According to GGA-PBEsol, hexagonal EuAg<sub>5</sub> in #191 has a current-weighted electron mean free path at room temperature of 14 nm and a net majority-spin polarisation of the electric current of -23 %.